First-principles data

Vanadium (V, which isn't a vacancy) on Zr's site in ZrO2 in P42/nmc (with the pure elements as reservoirs) was studied in HSE06 (remark: a hybrid suits this metal reservoir poorly; not checked against measurements), where its formation energy with the Fermi level at midgap equals 3.60 eV, its lowest-formation-energy charge state at midgap equals 0.00 e, its energy of formation for net charge +1 with the electron chemical potential at the VBM equals 0.89 eV, its energy of formation for net charge 0 with the electron chemical potential at the VBM equals 3.60 eV, its energy of formation for net charge -1 with the electron chemical potential at the VBM equals 6.48 eV and its energy of formation for net charge -2 with the electron chemical potential at the VBM equals 11.31 eV.

titanium at a Σ7 (321)[1̄11] symmetrical tilt grain boundary in body-centered cubic molybdenum (taking the place of molybdenum atoms, 2.69 solute atoms per square nanometre) was studied in r2SCAN (remark: the solute's site lies off the boundary plane), where its shortest Ti-Mo contact equals 2.72 Å, its Bader charge of the Ti solute equals 1.22 e and its change in grain boundary normal expansion with respect to the clean boundary equals 0.00 Å.

hexagonal SnNbS₂ in P6₃/mmc (geometry optimized at the r²SCAN level) was studied in LAK, where its average Fermi velocity equals 9.12 ×10⁵ m/s.

Within rev-vdW-DF2//r2SCAN+rVV10, the reaction O-H* + MoCl5 → O-MoCl4* + HCl at a full inhibitor layer of (3-aminopropyl)triethoxysilane (bound by APTES + H* → SiC7H18NO2* + C2H6O; 1.4 per nm²) on amorphous SiO2 with 4.1 OH per nm² (1.45 nm² cell) (remark: not checked against measurements; one patch of a glass that a learned potential made; the separated products may be too high; the slab has a lower form) is found to have an overall reaction energy, separated reactants to separated products of 0.33 eV.